First-principles data

According to r²SCAN+rVV10, TaTl₃S₂ (space group P-6m2) has a width of the photon-energy interval showing hyperbolic behaviour of 0.17 eV, a chroma √(a*² + b*²) of 9, a perceptual lightness L* of 78, an a* of 0.00, a b* value of 9 and a minimum ħω_p over polarizations of 2.56 eV. According to r²SCAN, NbSe₅ (space group Cmcm) has a width of the photon-energy interval showing hyperbolic behaviour of 0.06 eV, a chroma √(a*² + b*²) of 7, a perceptual lightness L* of 67, an a* of 1, a b* value of 7 and a minimum ħω_p over polarizations of 0.80 eV. At the r²SCAN level, Mo₈O₁₅N (space group P1) shows a width of the photon-energy interval showing hyperbolic behaviour of 0.00 eV, a chroma √(a*² + b*²) of 13, a perceptual lightness L* of 53, an a* of 13, a b* value of 2 and a minimum ħω_p over polarizations of 2.01 eV. At the r²SCAN level, Nb₄TiHfS₁₈ (space group Pm) shows a width of the photon-energy interval showing hyperbolic behaviour of 1.18 eV, a chroma √(a*² + b*²) of 6, a perceptual lightness L* of 66, an a* of 2, a b* value of 6 and a minimum ħω_p over polarizations of 0.71 eV. According to r²SCAN, AgPdMg₂ (space group Fm-3m) has a width of the photon-energy interval showing hyperbolic behaviour of 0.00 eV, a chroma √(a*² + b*²) of 18, a perceptual lightness L* of 86, an a* of 16, a b* value of 9 and a minimum ħω_p over polarizations of 8.31 eV. According to r²SCAN, Ti₄CO₃ (space group Pm-3m) has a width of the photon-energy interval showing hyperbolic behaviour of 0.00 eV, a chroma √(a*² + b*²) of 9, a perceptual lightness L* of 86, an a* of 7, a b* value of 5 and a minimum ħω_p over polarizations of 4.57 eV. At the r²SCAN+rVV10 level, SnSc₂Se₆ (space group P-31m) shows a width of the photon-energy interval showing hyperbolic behaviour of 0.00 eV, a chroma √(a*² + b*²) of 6, a perceptual lightness L* of 57, an a* of -1, a b* value of 6 and a minimum ħω_p over polarizations of 2.25 eV. At the r²SCAN level, Ga7N6 (space group P3m1) shows a width of the photon-energy interval showing hyperbolic behaviour of 0.58 eV, a chroma √(a*² + b*²) of 2, a perceptual lightness L* of 52, an a* of -2, a b* value of 1 and a minimum ħω_p over polarizations of 0.69 eV. According to r²SCAN, Al₂SmC₂ (space group Pnma) has a width of the photon-energy interval showing hyperbolic behaviour of 0.00 eV, a chroma √(a*² + b*²) of 13, a perceptual lightness L* of 57, an a* of -4, a b* value of -12 and a minimum ħω_p over polarizations of 2.48 eV. According to r²SCAN+rVV10, Sn₃HfS₆ (space group R3m) has a width of the photon-energy interval showing hyperbolic behaviour of 0.36 eV, a chroma √(a*² + b*²) of 7, a perceptual lightness L* of 57, an a* of 4, a b* value of -6 and a minimum ħω_p over polarizations of 0.23 eV. According to r²SCAN, Bi₂Ca (space group Cmcm) has a width of the photon-energy interval showing hyperbolic behaviour of 0.36 eV, a chroma √(a*² + b*²) of 5, a perceptual lightness L* of 81, an a* of 5, a b* value of 2 and a minimum ħω_p over polarizations of 1.88 eV. At the r²SCAN level, CaAg2Al3 (space group P6/mmm) shows a width of the photon-energy interval showing hyperbolic behaviour of 0.00 eV, a chroma √(a*² + b*²) of 3, a perceptual lightness L* of 82, an a* of 2, a b* value of 2 and a minimum ħω_p over polarizations of 5.44 eV. According to r²SCAN+rVV10, Bi₈Se (space group P-3m1) has a width of the photon-energy interval showing hyperbolic behaviour of 0.00 eV, a chroma √(a*² + b*²) of 1, a perceptual lightness L* of 95, an a* of -1, a b* value of 0.0 and a minimum ħω_p over polarizations of 6.80 eV. At the r²SCAN level, Ta2Zn3Al14Ge (space group P4/nmm) shows a width of the photon-energy interval showing hyperbolic behaviour of 0.00 eV, a chroma √(a*² + b*²) of 2, a perceptual lightness L* of 88, an a* of 1, a b* value of 2 and a minimum ħω_p over polarizations of 1.74 eV. According to r²SCAN, Ir₂BaB₂ (space group I4/mmm) has a width of the photon-energy interval showing hyperbolic behaviour of 0.00 eV, a chroma √(a*² + b*²) of 4, a perceptual lightness L* of 66, an a* of -4, a b* value of 0.0 and a minimum ħω_p over polarizations of 2.60 eV. At the r²SCAN level, Re₂MoTi (space group I4/mmm) shows a width of the photon-energy interval showing hyperbolic behaviour of 0.00 eV, a chroma √(a*² + b*²) of 2, a perceptual lightness L* of 80, an a* of 1, a b* value of 2 and a minimum ħω_p over polarizations of 4.54 eV.